Simulation summary

Within PBEsol, Co6 Ge3 Hf1 Si3 (P6̄m2, #187) (P = 6 GPa) is found to have a density of states within about 0.4 eV of the Fermi energy of 0.627 states/eV per atom.

Cd6 Se7 Sn1 (I4/mmm, #139) was studied in rev-vdW-DF2 (remark: doubtful), where its density of states within about 0.4 eV of the Fermi energy equals 0.148 states/eV per atom.

CeVO4 (I41/amd) was studied in r²SCAN (remark: doubtful), where its density of states within about 0.4 eV of the Fermi energy equals 0.612 states/eV per atom and its degree of spin polarisation around EF equals 92.22 %.

Co1 Ni1 Si4 (R3̄m, #166) (-0.8% uniaxial strain parallel to [0001]) was studied in PBE, where its density of states within about 0.4 eV of the Fermi energy equals 0.216 states/eV per atom, its strain-induced change in total energy equals 0.739 meV atom⁻¹ and its tension-positive uniaxial stress equals -2.209 GPa.

Within PW91, Ge1 Ni1 (Pnma, #62) (with the lattice vectors of PtGe) is found to have a density of states within about 0.4 eV of the Fermi energy of 0.499 states/eV per atom.

Ti3TaAl8 (Imm2) (+2% biaxial strain in the (010) plane) was studied in r²SCAN, where its density of states within about 0.4 eV of the Fermi energy equals 0.451 states/eV per atom, its strain-induced change in total energy equals 9.023 meV atom⁻¹ and its mean in-plane normal stress in the tension-positive convention equals 4.580 GPa.

Within r2SCAN+rVV10, As1 Bi2 Cl1 Y2 (P3m1, #156) (with the lattice vectors of Y₂Bi₂PCl) is found to have a density of states within about 0.4 eV of the Fermi energy of 0.637 states/eV per atom.

O5 Ta1 W1 (Pmma, #51) was studied in PBE, where its density of states within about 0.4 eV of the Fermi energy equals 0.261 states/eV per atom.

Hf2 O8 Ta1 Ti1 (P2, #3) was studied in PBE (remark: doubtful: the average over energy may be far from the value at the Fermi level itself, and can even change the other way), where its density of states within about 0.4 eV of the Fermi energy equals 0.304 states/eV per atom and its degree of spin polarisation around EF equals 75.95 %.

TiZr5N6 (P-6m2) was studied in PBEsol, where its density of states within about 0.4 eV of the Fermi energy equals 0.292 states/eV per atom.

C8 Nb1 Si7 (P3m1, #156) was studied in GFN1-xTB (tight binding), where its density of states within about 0.4 eV of the Fermi energy equals 0.194 states/eV per atom.

Within PBE, Fe3Co4Ni5 (Pmm2) (+3.6% shear strain between [001] and [010]) is found to have a density of states within about 0.4 eV of the Fermi energy of 0.829 states/eV per atom, a degree of spin polarisation around EF of -50.49 % and a largest local magnetic moment (spin contribution) of 2.724 Bohr magnetons.

Pt1 S1 Se1 (P3m1, #156) (P3m1 site ordering, fraction of unlike pairs = 20%) was studied in rev-vdW-DF2 (remark: doubtful: it relaxed to a cell whose proportions differ from the given one's by over 8%), where its density of states within about 0.4 eV of the Fermi energy equals 0.156 states/eV per atom and its configurational energy relative to the ordered P3m1 structure containing 60% unlike pairs equals 1.142 meV atom⁻¹.

rutile VO₂ (P4₂/mnm, #136) (AFM stacking of FM (110) layers) was studied in PBEsol, where its density of states within about 0.4 eV of the Fermi energy equals 0.751 states/eV per atom, its largest local magnetic moment (spin contribution) equals 0.021 Bohr magnetons and its ΔE with respect to the FM-initialized state equals 46.72 meV per V atom.

Within revPBE, Hf2 N3 Ru1 (P3̄m1, #164) is found to have a density of states within about 0.4 eV of the Fermi energy of 0.214 states/eV per atom.

Within r²SCAN, WSnS4 (Imma) (-0.5% uniaxial strain along [010]) is found to have a density of states within about 0.4 eV of the Fermi energy of 0.356 states/eV per atom, a strain-induced change in total energy of 0.072 meV atom⁻¹ and a tension-positive uniaxial stress of -0.207 GPa.

N7 Ta1 V6 (R3̄, #148) was studied in MS2, where its density of states within about 0.4 eV of the Fermi energy equals 0.627 states/eV per atom.

Within PBE, Ag2 Ni1 Pd1 (Pmmm, #47) (NM calculation) (remark: doubtful) is found to have a density of states within about 0.4 eV of the Fermi energy of 1.006 states/eV per atom.

Te (C2/m, #12) was studied in PBE+D3(BJ), where its density of states within about 0.4 eV of the Fermi energy equals 0.536 states/eV per atom and its energy relative to the P3121 phase equals 23.71 meV atom⁻¹.

Within r²SCAN, Ag1 Ga1 S2 (Amm2, #38) is found to have a density of states within about 0.4 eV of the Fermi energy of 0.216 states/eV per atom and a highest phonon frequency at q = 0 for the cell used in the calculation of 299.3 cm^-1.

Within PBEsol, O9 S1 Te2 (Cmmm, #65) (P = 16 GPa) is found to have a density of states within about 0.4 eV of the Fermi energy of 0.168 states/eV per atom.

Mo1 Se8 Ta2 W1 (P3m1, #156) was studied in PBE, where its density of states within about 0.4 eV of the Fermi energy equals 0.348 states/eV per atom.

Ga5 Ti1 V1 (Pmc2₁, #26) (+1% (010) biaxial strain) was studied in r²SCAN, where its density of states within about 0.4 eV of the Fermi energy equals 0.442 states/eV per atom, its strain-induced change in total energy equals 2.619 meV atom⁻¹ and its mean in-plane normal stress in the tension-positive convention equals 2.608 GPa.

Within r2SCAN+D3(BJ), S2 Se1 Sn2 Te1 (P3m1, #156) (-1.5% strain along [0001], no Poisson relaxation) is found to have a density of states within about 0.4 eV of the Fermi energy of 0.216 states/eV per atom.